Calculated properties

According to r²SCAN, orthorhombic MnCuAs (Pnma) has a density ρ of 7.06 g/cm3, a ΔE vs. competing phases of 49 meV atom⁻¹ and a cohesive energy of 3.58 eV per atom.
According to r²SCAN, triclinic Ag8Mg3PdGa4F28 (P1) has a density ρ of 5.34 g/cm3, a ΔE vs. competing phases of 7 meV atom⁻¹ and a cohesive energy of 3.93 eV per atom.
According to r2SCAN+rVV10, monoclinic CsTeSe3 (P21/c) has a density ρ of 4.92 g/cm3, a ΔE vs. competing phases of -19 meV atom⁻¹ and a cohesive energy of 2.84 eV per atom.
According to r²SCAN, tetragonal Hf5FeSb2 (I4/mcm) has a density ρ of 12.07 g/cm3, a ΔE vs. competing phases of 18 meV atom⁻¹, a cohesive energy of 5.64 eV per atom and an electronic DOS g(EF) of 0.74 per eV per atom.
At the r2SCAN+rVV10 level, triclinic In7WSe20 (P1) shows a density ρ of 5.43 g/cm3, a ΔE vs. competing phases of 143 meV atom⁻¹ and a cohesive energy of 3.24 eV per atom.
According to r²SCAN, orthorhombic Sc3UN4 (Cmmm) has a density ρ of 7.25 g/cm3, a ΔE vs. competing phases of 45 meV atom⁻¹, a cohesive energy of 6.56 eV per atom and an electronic DOS g(EF) of 0.30 per eV per atom.
According to r2SCAN+rVV10, Zr3SiN (Cmcm) has a density ρ of 6.35 g/cm3, a ΔE vs. competing phases of -22 meV atom⁻¹, a cohesive energy of 6.85 eV per atom and an electronic DOS g(EF) of 0.42 per eV per atom.
At the r2SCAN+D4 level, triclinic Bi2AsS2 (P-1) shows a density ρ of 6.67 g/cm3 and a ΔE vs. competing phases of 186 meV atom⁻¹.
According to r²SCAN, Au2ZrAl (Fm-3m) has a density ρ of 11.77 g/cm3, a ΔE vs. competing phases of 32 meV atom⁻¹ and an electronic DOS g(EF) of 0.29 per eV per atom.
At the r2SCAN+rVV10 level, orthorhombic LiSrIn4 (Cmcm) shows a density ρ of 6.13 g/cm3, a ΔE vs. competing phases of 54 meV atom⁻¹, a cohesive energy of 2.76 eV per atom and an electronic DOS g(EF) of 0.31 per eV per atom.
At the r2SCAN+rVV10 level, rhombohedral Zr4C3N (R-3m) shows a density ρ of 6.74 g/cm3, a ΔE vs. competing phases of 8 meV atom⁻¹, a cohesive energy of 7.80 eV per atom and an electronic DOS g(EF) of 0.14 per eV per atom.
At the r2SCAN+rVV10 level, 2H-SnS2 shows a density ρ of 4.39 g/cm3, a ΔE vs. competing phases of -86 meV atom⁻¹ and a cohesive energy of 3.73 eV per atom. Measurements on it find a density of 4.5 g/cm³ (288 to 298 K) and a cohesive energy of 3.49 eV per atom (heats of formation).
At the r²SCAN level, TbDyC4 (C2/m) shows a density ρ of 7.34 g/cm3, a ΔE vs. competing phases of 45 meV atom⁻¹ and an electronic DOS g(EF) of 0.24 per eV per atom.
According to r²SCAN, Mg2PtAl (P63/mmc) has a density ρ of 6.35 g/cm3, a cohesive energy of 3.93 eV per atom and an electronic DOS g(EF) of 0.269 per eV per atom.
At the r2SCAN+rVV10 level, pyrochlore Y2Hf2O7 (Fd-3m) shows a density ρ of 7.57 g/cm3, a ΔE vs. competing phases of 35 meV atom⁻¹ and a cohesive energy of 7.71 eV per atom.
At the r²SCAN level, ZnSiAsP (Cc) (no spin) shows a density ρ of 4.11 g/cm3.